rhombohedral Hf2Os3Ge (No. 166) by r2SCAN => formation energy from the elements -0.36 eV atom⁻¹
trigonal germanium dioxide (10-10) covered by ferroelectric orthorhombic hafnium oxide (210) by r2SCAN+rVV10 => smallest cross-interface atomic separation 1.76 Å, interface dipole Δ -2.77 eV
strontium selenide (100) covered by neodymium oxyselenide (01-11) by r2SCAN+rVV10 => separation work 0.479 J m⁻², smallest cross-interface atomic separation 2.60 Å, interface dipole Δ 0.302 eV
Fm-3m CaO(100) on P-4m2 Si3Ge(110) [diamond structure (100)] by r2SCAN+rVV10 with HSE06 band edges => valence band discontinuity ΔEv (positive if higher in CaO) -3.66 eV, conduction band discontinuity ΔEc (positive if higher in CaO) 0.825 eV